(001) body-centered tetragonal indium surface, 11.2 Å film by r2SCAN meta-GGA → surface energy 0.40 J/m²; vs experiment: In (I4/mmm): mean surface energy 0.674 J/m² (high temperature, near melting point)